wurtzite zinc oxide, sodium-copper pair (NaZn–CuZn), charge 0, spin 1, about Cs symmetry, nucleus: Zn with 4 O at 1.95 to 2.03 Å, 3.22 Å from the atom with the most spin, mean of 2 alike
functional: DD-PBE0 on HSE06 geometries
remark: the isotropic part lacks core polarization
isotropic hyperfine coupling constant of ⁶⁷Zn: -2.94 MHz
⁶⁷Zn anisotropic hyperfine constant b (A∥ = a + 2b): 0.40 MHz

wurtzite aluminum nitride, vacancy-zinc pair (VN–ZnAl), charge -1, spin 1/2, about Cs symmetry, nucleus: Zn with 3 N at 2.03 to 2.09 Å, part of the defect, 2.86 Å from the atom with the most spin
functional: PBEsol on HSE06 geometries
remark: the isotropic part lacks core polarization
isotropic hyperfine coupling constant of ⁶⁷Zn: 70.3 MHz
⁶⁷Zn anisotropic hyperfine constant b (A∥ = a + 2b): 4.35 MHz